Calculated properties

crystal; space group; case; experiment; theory; remark; result
orthorhombic InKS; Cmcm, #63; (001) surface plane, t_film = 12.0 Å; -; DFT-LDA; -; electron affinity 3.0 eV
Au3InAl; P21/m; (010) surface, 8.5 Å film; -; r2SCAN meta-GGA; -; work function 4.5 eV
tetragonal AlPd3; P4/mbm, #127; neutral V_Pd (site 2 of 3), Al-rich case, periodic cell with 32 atoms; -; BEEF-vdW; doubtful; formation energy 0.7 eV
tetragonal Co4Zn; I4/m, #87; -; -; HISS; -; "density of states within about 0.2 eV of the Fermi level 0.371 states/eV per atom; spin polarisation near the Fermi level -43.20 %; largest spin moment on one atom 1.817 μB"
triclinic AsBi2La6Te3; P-1, #2; neutral V_La (next to 1 As, 2 Bi and 3 Te), 36-atom simulation cell, with respect to the elemental phases; -; r2SCAN+SOC; doubtful: it includes the strain energy of another functional's geometry; formation energy 2.7 eV
orthorhombic Bi3IrO7; Cmcm, #63; Cl_O (site 2 of 4), 1 out of 28; -; r2SCAN meta-GGA; -; "lattice constant a 7.659 Å; lattice constant b 10.91 Å; lattice constant c 7.689 Å; mean distance from the doped site to its 2 nearest neighbours 2.295 Å; change in volume per atom 4.411 %"
monoclinic Br2Cl4Cs2Hf; C2/m, #12; (100) surface plane, t_film = 19.1 Å; -; WC; doubtful: it includes the strain energy of another functional's geometry; surface energy 0.1 J/m²
hexagonal C2PSiZr4; P-6m2, #187; -; -; r2SCAN+SOC; -; density of states within about 0.2 eV of the Fermi level 0.315 states/eV per atom
orthorhombic AgCa4CuN2; Amm2, #38; (010) surface plane, t_film = 5.3 Å; -; PET-OMAD-S (machine-learned potential); -; surface energy 1.1 J/m²
monoclinic O6Pb2RuSr; P2_1/c, #14; -; -; DFT (PBEsol); -; magnetic moment 0.2 μB per atom
stannite-type Cu2Se4SnZn; -; Rh_Cu, 25% Rh doping; undoped Cu2Se4SnZn (I-4): band gap = 1.0 eV (direct); optB86b-vdW; -; "calculated widest gap near the Fermi level 0.390 eV; calculated gap between filled and empty levels 0.000 eV"
orthorhombic CNb4O8Sr2Ta; Imma, #74; pair in the close arrangement; -; MACE-MPA-0 (machine-learned potential); -; interaction energy of the pair (negative for attraction) 0.754 eV
Mg4VO5; I4/m; (001) surface, 8.5 Å film; -; rMS-RPBEl; not the ground state; calculated band gap 0.2 eV
trigonal ordered WVS2.5Se1.5; P3m1, #156; -; -; HSE06+D3(BJ); -; largest spin moment on one atom 1.196 μB
tetragonal Na3O4Sb; P4_122, #91; -; -; HSE06 hybrid DFT; doubtful; hole mass (harmonic mean over directions) 7.437 m_e
monoclinic ordered Mg0.25Cd0.5Hg0.25S; Pm, #6; Sb_Mg, 1 out of 4; -; HSE06 hybrid DFT; -; "calculated widest gap near the Fermi level 1.685 eV; calculated gap between filled and empty levels 0.000 eV"
rhombohedral Ni9Ti2Zr; R-3m, #166; (0001) surface plane, t_film = 12.5 Å; -; HSE12s; -; calculated band gap 0.0 eV
monoclinic Ag3NiPd2Sn2; Pm, #6; -; -; r2SCAN+SOC; -; density of states within about 0.4 eV of the Fermi level 0.455 states/eV per atom
orthorhombic SSb3Sc4; Cmmm, #65; -; -; HSE06 hybrid DFT; -; elastic Debye temperature 351.4 K
Hf3FeRh2; P4/mmm; (110) surface, 8.8 Å film; -; HSE06 hybrid DFT; doubtful: it includes the strain energy of another functional's geometry; surface energy 1.7 J/m²
cubic Rh3V; Pm-3m, #221; -; -; optB88-vdW; -; density of states within about 0.4 eV of the Fermi level 0.779 states/eV per atom
rhombohedral Hf2S6V; R-3, #148; -; -; HSE06+D3(BJ); -; magnetic moment 0.1 μB per atom
MgScSe2; R3m; -; -; r2SCAN meta-GGA; -; "lattice constant a 3.777 Å; lattice constant c 19.99 Å"
Ta2O5; Cmmm; Rh substituting for Ta, 1 in 12; -; DFT (PBEsol); -; substitution energy 9.0 eV
orthorhombic LaInO3; Pnma; Ca substituting for La, 1 in 8; -; r2SCAN+rVV10; -; substitution energy 4.0 eV
tetragonal Au3BiMg2; P4/mmm, #123; (101) surface plane, t_film = 6.3 Å; -; r2SCAN+SOC; doubtful; density of states within about 0.2 eV of the Fermi level 0.389 states/eV per atom
orthorhombic AuBa2Sn3; Fmmm, #69; Al_Sn (site 1 of 2), 1 out of 12; -; vdW-DF2; -; density of states within about 0.4 eV of the Fermi level 0.437 states/eV per atom
orthorhombic Mg2N3P; Cmc2_1, #36; In_P, 1 out of 8; -; PBEsol+D3(BJ); -; "net spin moment of the cell 1.999 μB; largest spin moment on one atom 0.337 μB"
tetragonal Ag3Cl4Li; I-42m, #121; (100) surface plane, t_film = 8.7 Å; -; HISS+SOC; -; electron affinity 4.5 eV
tetragonal Ag3Te; I4/mmm, #139; (100) surface plane, t_film = 8.5 Å; -; PET-OMAD-S (machine-learned potential); -; surface energy 0.6 J/m²
rhombohedral ordered Sn0.2Ge0.8S0.6Te0.4; R3m, #160; (11-20) surface plane, t_film = 4.0 Å; -; HSE06 hybrid DFT; -; calculated smallest direct gap 1.645 eV
Cu5In; Cmmm; -; -; DFT (PBEsol); -; density of states within about 0.4 eV of the Fermi level 0.309 states/eV per atom